Calculated properties

According to binary-encounter-Bethe (BEB) theory on G0W0 levels//ωB97X-D3(BJ), gaseous Zn(EtCp)2 (name: bis(ethylcyclopentadienyl)zinc) (remark: this method missed its lab check) has a peak total electron-impact ionisation cross-section of 38.5 Å². According to binary-encounter-Bethe (BEB) theory on G0W0 levels//ωB97X-D3(BJ), gaseous MoOCl4 (name: tetrachlorooxomolybdenum) (remark: not checked against measurements) has a peak total electron-impact ionisation cross-section of 19.2 Å² and an energy of the electron-impact ionisation cross-section maximum of 72 eV. According to binary-encounter-Bethe (BEB) theory on Hartree-Fock orbitals with an ωB97M-V threshold, gaseous GaH2(OiPr) (name: dihydrido(isopropoxo)gallium) (remark: this method missed its lab check) has a peak total electron-impact ionisation cross-section of 13.1 Å². At the binary-encounter-Bethe (BEB) theory on G0W0 levels//ωB97X-D3(BJ) level, gaseous IrMe (name: methyliridium) (remark: not checked against measurements) shows a peak total electron-impact ionisation cross-section of 11.2 Å² and an energy of the electron-impact ionisation cross-section maximum of 66 eV.